{"formula": "double perovskite La2CuIrO6", "sg": "No. 14", "xc": "DFT-r2SCAN", "calculated band gap [eV]": 0.00}